Simulation summary

r2SCAN+rVV10 gives AgSiAs [#160] a net magnetic moment μ of 0.00 μB per atom.

G0W0 from r2SCAN (with r2SCAN's spin-orbit coupling added) predicts that ZnTaO3F [P21] has a calculated direct bandgap E_g,dir (G0W0 with SOC) of 5.76 eV and a calculated difference between the direct and fundamental band gaps (G0W0+SOC) of 0.00 eV.

PBE gives GdScSi2 [Pmn21] a net magnetic moment μ of 0.00 μB per atom.

PBE predicts that EuIrGa2 [#63] has a maximum local magnetic moment of 6.63 μB, a saturation magnetization of 0.98 T, an absolute DOS spin polarization at E_F of 50 % and a magnetic energy difference ΔE = E_other − E_FM (lowest-energy other order) of 5 meV per magnetic atom.